When LuZrN2 in R-3m is calculated with DFT (r2SCAN), the shear modulus μ is 169 GPa and the E-modulus is 407 GPa.

We ran r2SCAN+rVV10 on Ca2SeCl2 in P-3m1 and found that its shear modulus μ is 16 GPa and its E-modulus is 41 GPa.

We ran r2SCAN+rVV10 on Bi2NiO6 in P42/mnm and found that its shear modulus μ is 66 GPa and its E-modulus is 175 GPa.

When K2ZrB2O6 in R-3m is calculated with DFT (r2SCAN), the shear modulus μ is 40 GPa and the E-modulus is 103 GPa.

When FeB-type hafnium monosilicide is calculated with DFT (r2SCAN), the shear modulus μ is 103 GPa and the E-modulus is 255 GPa.

We ran DFT (r2SCAN) on discandium trisulfide in Fddd and found that its shear modulus μ is 42 GPa and its E-modulus is 102 GPa.

When Ir2NiLa3 in Pnma is calculated with DFT (PBEsol), the shear modulus μ is 19 GPa and the E-modulus is 53 GPa.

We ran DFT (r2SCAN) on SnCdSb2 in I-42d and found that its shear modulus μ is 20 GPa and its E-modulus is 52 GPa.

We ran DFT (r2SCAN) on NiTh2P2 in P63/mmc and found that its shear modulus μ is 70 GPa and its E-modulus is 178 GPa.

We ran r2SCAN+rVV10 on HgIn4Te2Se in P2/m and found that its shear modulus μ is 15 GPa and its E-modulus is 41 GPa.

We ran DFT (r2SCAN) on Ru2YGe2 in I4/mmm and found that its shear modulus μ is 67 GPa and its E-modulus is 175 GPa.

When V6CN2 in P-31m is calculated with DFT (r2SCAN), the shear modulus μ is 139 GPa and the E-modulus is 358 GPa.

We ran DFT (r2SCAN) on HfTaAlC in P-6m2 and found that its shear modulus μ is 125 GPa and its E-modulus is 304 GPa.

When HoPtIn in P-62m is calculated with DFT (PBEsol), the shear modulus μ is 37 GPa and the E-modulus is 101 GPa.

When Be4CaSrN4 in P-3m1 is calculated with DFT (r2SCAN), the shear modulus μ is 130 GPa and the E-modulus is 304 GPa.

When Sc2Sb in P4/nmm is calculated with DFT (r2SCAN), the shear modulus μ is 47 GPa and the E-modulus is 117 GPa.